DFT results

When ZnLiSrAs2 in I-4m2 (using the SrPdZnAs2 cell parameters) is calculated with r2SCAN, the density of states N(E) averaged over approximately E_F ± 0.2 eV is 0.396 states/eV per atom.
We ran PET-MAD-S 1.6 (machine-learned potential) on Ba4SiF4 in C2/m and found that its bulk modulus B is 31 GPa.